| crystal | case | method | remark | XPS binding-energy shift of Hf 4f from the same atom's defect-free value [eV] |
|---|---|---|---|---|
| orthorhombic Hf0.5Zr0.5O2(100) film on an amorphous SiO2 substrate | Hf atom (bonded to 6 O at 1.93 to 2.57 Å; 4.6 Å from the defect's centre; 1.4 Å into the orthorhombic Hf0.5Zr0.5O2 from the interface) at an O vacancy with added H (charge +3; 1.4 Å into the amorphous SiO2 from the interface) in a stack | r2SCAN ΔSCF on HSE06 geometries | atoms' shifts narrowly missed their lab check; one small model of the interface; the alloy is an ordered stand-in; includes a wider rearrangement of the stack; atoms move off their sites; the passivant doesn't stay bonded at the defect; the frozen core made Hf's shifts 21% too large in test molecules | 0.45 |
| (110) silicon with HfO2 over an interlayer of SiO2 | Hf atom (bonded to 6 O at 1.97 to 2.53 Å; 1.9 Å from the defect's centre; 1.1 Å into the amorphous HfO2 from the SiO2/HfO2 interface nearest the channel's upper face) at an O vacancy (charge 0; 0.9 Å into the amorphous HfO2 from the SiO2/HfO2 interface nearest the channel's upper face) in a stack | r2SCAN ΔSCF on HSE06 geometries | atoms' shifts narrowly missed their lab check; one small model of the interface; without the defect, a final state kept from drawing electrons into an empty level; a final state kept from drawing electrons into an empty level; the frozen core made Hf's shifts 21% too large in test molecules | -0.49 |